CuNb₂Ru (Cmmm) by HSE06 -> volume 15 Å³ per atom
ZnIn3SbTe4 (P1) by r2SCAN -> volume 35 Å³ per atom
LaEuPo2 (P4/mmm) by r2SCAN -> volume 37 Å³ per atom
BrHSZr (Cm) by PET-OMat-S+D3(BJ) (machine-learned potential) -> volume 18 Å³ per atom
GaAsO3 (R3m) by r2SCAN -> volume 12 Å³ per atom
CsLiCdTeSe (C2221) by LAK (remark: doubtful: the cell isn't fully relaxed) -> volume 33 Å³ per atom
Au₂CaIn (Fm-3m) by PET-OMAD-S (machine-learned potential) -> volume 20 Å³ per atom
NaS₂Sn (R-3m) by HSE06 -> volume 22 Å³ per atom